Simulation summary

Task: estimate the r2SCAN+D4 result for zinc-blende gallium(III) phosphide [F-43m].
Answer: net magnetization 0.0 Bohr magnetons per atom

Q: What does r2SCAN+rVV10, averaged at 300 K give for hexagonal Na3Sb [P63/mmc]?
A: The avg. mh* is 1.42 m_0.

Q: What does r2SCAN+D4 give for NbOBr2F [Imm2]?
A: The mass per unit volume is 3.89 g cm⁻³.

Task: estimate the DFT (r2SCAN) result for Bi2Ti4O11 [C2/c].
Answer: mass per unit volume 6.24 g cm⁻³, signed distance to the hull of all other phases (positive above) -5 meV atom⁻¹ and atomisation energy per atom 5.96 eV atom⁻¹
As measured, it has a density of 6.1 g/cm³ (single crystal, pycnometric).

Q: What does DFT (r2SCAN) give for PtSbS [Pmn2_1]?
A: The enthalpy of formation is -0.4 eV atom⁻¹.

Q: What does hybrid DFT (HSE06) give for Cu3NbSe2S2 [Cmm2]?
A: The computed energy gap is 2.4 eV.

Task: estimate the Boltzmann equation in PET-OMAD, on a structure that the potential relaxed and DFT didn't result for scandium tantalate [I-4m2] (temperature: 300).
Answer: relative coherence contribution to the lattice thermal conductivity at room temperature (BTE, machine-learned potential) 4 %, fraction of the scattering of heat-carrying phonons arising from four-phonon (4ph) processes at room temperature in a Boltzmann transport calculation with a machine learning interatomic potential (MLIP) 8 % and Λ at κ_cum/κL = 0.5 (MLP-based phonon BTE, 300 K) 30.1 nm

Task: estimate the Boltzmann transport at a constant relaxation time (r2SCAN's bands fitted to HSE06's, with spin-orbit coupling) result for Bi2ICl [C2/m] (temperature: 600, bands: hse06, doping: 20).
Answer: n-type Seebeck coefficient S (CRTA, n = 10²⁰ cm⁻³, T = 600 K) -101 uV/K, electron m*_cond at n = 10²⁰ cm⁻³ and 600 K 0.36 m_0, Nv*K* for electrons (n = 10²⁰ cm⁻³, T = 600 K) 1.2, n-type PF_max (600 K, τ = 10 fs) 8.5 μW/(cm K²), n-type PF_max (best axis, 600 K, τ = 10 fs) 22.0 μW/(cm K²) and n-type power factor anisotropy at 600 K (best-axis peak over worst-axis value at the same doping) 14.9